| Compound | Symmetry | Case | Functional | Result | experiment |
|---|---|---|---|---|---|
| AlGaInN3 | P3m1, No. 156 | (0001) in-plane biaxial strain of +0.75% | DFT (PBEsol) | hole mass (harmonic mean over directions) 0.474 m_e; energy relative to the unstrained cell 1.361 meV/atom; mean in-plane stress, positive in tension 2.467 GPa | - |
| GaK3Se3 | P21/c, No. 14 | (010) in-plane biaxial strain of -3% | HSE06@PBE | calculated smallest direct gap 3.108 eV | - |
| η-Fe5Si3 | - | (0001) in-plane biaxial strain of +1% | DFT (PBE) | lattice constant a 6.770 Å; lattice constant c 4.659 Å; density 6.527 g/cm³; mean distance to the nearest neighbour 2.332 Å; shortest distance from Fe to its first shell of neighbours 2.329 Å; longest distance from Fe to its first shell of neighbours 2.877 Å | unstrained Fe5Si3 (hexagonal, P63/mcm): density 6.55 g/cm³; unstrained Fe5Si3 (xifengite, P63/mcm): a = 6.757 Å |
| Ta3Zr2HfN6 | Pmm2, No. 25 | (010) biaxial strain, ε∥ = +1%, ε⊥ = 0 | PET-MAD-S 1.6 (machine-learned potential) | energy relative to the unstrained cell 4.303 meV/atom; mean in-plane stress, positive in tension 5.946 GPa | - |